r2SCAN gives TiSe5 [Cmcm] a net moment of 0.00 μB/atom.
r2SCAN gives Tb3Ag3Ga8 [No. 71] (remark: 4f moments left out) a net moment of 0.00 μB/atom.
r2SCAN+U gives SrCr2O6 [No. 12] (remark: the magnetic order is undecided) a net moment of 0.22 μB/atom.
r2SCAN+U predicts that Cu2MgSiS4 [No. 31] has a net moment of 0.00 μB/atom.
r2SCAN+U+rVV10 predicts that vanadium(III) oxychloride [No. 59] has a net moment of 0.00 μB/atom.
r2SCAN predicts that Ho2Ir2Al [No. 71] (remark: 4f moments left out) has a net moment of 0.00 μB/atom.
r2SCAN gives Mn3Pt [No. 194] a net moment of 0.92 μB/atom.
r2SCAN predicts that LiYAg2Sb2 [No. 164] has a net moment of 0.00 μB/atom.
r2SCAN+rVV10 gives Ba3GaO [No. 221] a net moment of 0.15 μB/atom.
HSE06 gives Cd2Ge2AsP3 [No. 5] a net moment of 0.00 μB/atom.
r2SCAN gives Zr3O [No. 155] a net moment of 0.00 μB/atom.
r2SCAN predicts that Hf6C5N [No. 12] has a net moment of 0.00 μB/atom.
HSE06 gives AgMg2GaS4 [I-42m] a net moment of 0.00 μB/atom.
r2SCAN+rVV10 gives In3S2 [R-3m] a net moment of 0.00 μB/atom.
r2SCAN+U predicts that Cr2UO6 [No. 162] has a net moment of 0.00 μB/atom.
r2SCAN+rVV10 gives monoclinic strontium aluminate a net moment of 0.00 μB/atom.